Computed values

| crystal | space group | case | theory | remark | result |
|---|---|---|---|---|---|
| monoclinic ZrO2 | P21/c | F on O's site next to Ge on Zr's site, charge +1, on the O site with 3 Zr at 2.05 to 2.16 Å | DFT (r2SCAN) | - | Bader charge of O (one atom 4.3 Å from the defect's centre) -1.36 e |
| amorphous SiO2 bearing 4.1 silicon-bound CH3 groups per square nanometer | - | O atom (bonded to C and Hf, and to Si of the surface) of intact adsorbed Hf(OMe)4, adsorbate coverage of 0.69 per nm² | r2SCAN on r2SCAN+rVV10 geometries | one small patch, and a learned potential made the glass | Bader charge of O (ground state) -1.34 e; Bader charge of O (with the core hole, counting its charge) -0.79 e; adsorbate's gain of Bader electrons with the core hole (which overstates the charge transfer) 0.16 |